The reaction O-H* + Ge2H6 → O-GeH2(GeH3)* + H2 on dehydrated amorphous SiO2 with 1.4 free OH groups per nm² and strained, exposed Si atoms (in-plane cell area 1.45 nm²) was studied in HSE06-D3(BJ)//r²SCAN+rVV10 (remark: not checked against measurements; one patch of a glass that a learned potential made; the slab has a lower form), where its E(adsorbed products) − E(separated reactants) equals -0.62 eV, its overall energy change of reaction from isolated reactants to isolated products equals -0.55 eV and its by-product desorption energy equals 0.08 eV.